| crystal | symmetry | case | measured | functional | remark | result |
|---|---|---|---|---|---|---|
| near-interface Si dangling bond with three O neighbours in SiO2/Si(001) (model 2) | - | 2.6 Å into the amorphous SiO2 from interface 1, total charge 0, reaction: Si-H + HF → Si-F + H2 | - | HSE | one path at one site in one model; not checked against measurements | energy of the initial state relative to the neutral passivated site alone and HF in the gas -0.14 eV; energy of the transition state relative to the neutral passivated site alone and HF in the gas 1.51 eV; energy of the final state relative to the neutral passivated site alone and HF in the gas -1.24 eV; reaction energy from separated reactants to separated products -1.30 eV |
| 33.3°[111] (-1 7 -6)/(-2 3 -1) ATGB in fcc Ir | - | - | - | PBEsol + Landauer transport | the same calculation in r2SCAN missed its lab check; may not be converged | specific resistance 0.700 fΩ m²; mean electron reflection probability (incident from the (-1 7 -6) grain) 58.4 %; mean electron reflection probability (incident from the (-2 3 -1) grain) 58.7 %; Landauer conductance per area 0.8364 ×10¹⁵ S/m² |
| Be | P63/mmc | cleavage on the (01-12) plane, cut between atomic planes 0.44 Å apart, reconstructed in a cell of 2.26 × 10.60 Å | - | r²SCAN | not checked against measurements | relaxed work of separation (both faces together, for the lowest structure found in r2SCAN) 4.39 J/m² |
| calcium nickel silicide (CaNi2Si2) | I4/mmm | r²SCAN geometry | - | LAK + Boltzmann transport with a constant mean free path | the same calculation in r2SCAN missed its lab check | apparent carrier density from the size of the mean Hall coefficient at 295 K 13.4 ×10²² cm⁻³; Hall mobility at 295 K per nm of mean free path 0.489 cm²/(V s) |
| aqueous cleavage of the Ti-N bond of Ti(OH)3-NHTi(OH)3 (a cluster model of the oxidised surface of a nitride of Ti) by HO2⁻ (keeping its O-O bond) | - | microsolvated by 3 extra waters, 1 mol/L etchant, metal binds the entering ligand first | - | r2SCAN-D4/SMD//B3LYP-D4 | this method missed its lab check; a lower path may exist; the metal has fewer neighbors than in many solids, so may react far more easily than its film; the metal may hold too few waters; ωB97M-V's barriers on metals are below measured ones; forms with a further bridge, which can be much lower, were left out | Gibbs energy barrier at 25 °C (largest rise from the reactants or any minimum reached first, even off the path) 31.4 kJ/mol; log10 of the Eyring rate per bond in s⁻¹ (25 °C, 1 mol/L of etchant) 7.3 |
| O vacancy occupied by a single H atom in amorphous In-Ga-Zn-O (In:Ga:Zn = 10:1:1) | - | E_F at the CBM, chemical potentials referenced to ½O2 and ½H2 | - | HSE | a learned potential made the glass; not checked against measurements | standard deviation over sites of the formation energy (charge +1) 0.31 eV |
| CaPb3 | Pm-3m | - | a = 4.89 Å (L1_2) | RPBE | the lattice has imaginary phonons at 295 K in one or more functionals | lattice constant a 5.033 Å |
| otherwise H-saturated 4H-SiC(000-1) | - | reaction SiH3* → SiH2* + H* (decomposition of an adsorbed fragment; the group's H moves to a surface C atom that is two bonds from its site) at two neighbouring top atoms (C-SiH3 and bare C), cell cross-section 0.98 nm² parallel to the surface | - | ωB97M-V//r2SCAN+rVV10 | not checked against measurements | reaction energy -0.49 eV |
| second intermediate in the aqueous cleavage of the Si-O bond of Si(OSiH3)3-OSiH3 (a cluster model of SiO2) by water | - | 3 further explicit waters, in pure water, associative path; at this point: adduct | - | ωB97M-V/SMD//B3LYP-D4 | - | Si-O Wiberg bond order (bond to the leaving group) 0.48; intrinsic atomic orbital charge on the central Si 1.85 e; intrinsic atomic orbital charge on the leaving O -0.97 e |
| InGaZnO4 in the amorphous phase | - | Ga atom (with a share of the trapped electrons; neighbours O at 1.85, 1.90 and 1.95 Å; nearest metal In at 2.68 Å; 1.79 Å from the defect) at an O vacancy (charge 0; the missing O was bonded to 1 In, 1 Ga and 2 Zn; nearest metals Ga at 1.8 Å, In at 2.3 Å, Zn at 2.5 Å, Zn at 2.5 Å and Zn at 3.2 Å) | - | r2SCAN ΔSCF | not checked against measurements; a learned potential made the glass | core-level Ga 2p binding-energy shift (relative to its element's mean in the defect-free film) 0.09 eV |
| transfer of one iodine atom from adsorbed Al(acac)I2 to the Al/Co-terminated CoAl(110) surface to form adsorbed Al(acac)I | - | acac: acetylacetonate | - | harmonic transition-state theory on rev-vdW-DF2 | this method missed its lab check on barriers; the barrier may be far too high, as the path may not begin at the reactant's lowest pose | log10 of the reaction probability per collision from the gas (300 °C) 0.0 |
| amorphous HfO2 surface with a starting OH density of 6.7 nm⁻², of which 5.0 nm⁻² has been replaced by bromine | - | simulation cell with a 1.20 nm² cross-section parallel to the surface | - | HSE06//r2SCAN+rVV10 | a rebuilt layer, which a real surface needn't reach; one patch of a glass that a learned potential made | shift of the vacuum level from the unmodified surface (against the potential deep in the slab) 1.99 eV |